Calculated properties

GGA-PBEsol gives rhombohedral ordered Al0.75Ga0.25Sb0.75As0.25 (R3m, rhombohedral) (remark: doubtful: the gap is so narrow that the bands may be inverted) an average electron effective mass of 0.12 mₑ.

GGA-PBE predicts that triclinic MgCdHg3ZnTe6 (P1, triclinic) has an average electron effective mass of 0.04 mₑ.

GLLB-SC gives MoSeTe (P-3m1) an average electron effective mass of 0.55 mₑ.

vdW-DF-cx predicts that tetragonal ordered Hf0.25Ti0.25Zr0.5O2 (P-42m, tetragonal) (remark: doubtful) has an average electron effective mass of 2.16 mₑ.

revPBE predicts that cubic ordered KBr0.75Cl0.25 (Im-3m, cubic) has an average electron effective mass of 0.36 mₑ.

LDA gives Ge2SiP3 (Cm) (remark: doubtful: the gap is so narrow that the bands may be inverted) an average electron effective mass of 0.26 mₑ.

GGA-PBE predicts that tetragonal ordered Hf0.5Zr0.5Ge0.5Si0.5O4 (I-4, tetragonal) has an average electron effective mass of 1.49 mₑ.

mBJ gives orthorhombic ordered Hf0.5Zr0.5O2 (Pban, orthorhombic) an average electron effective mass of 1.27 mₑ.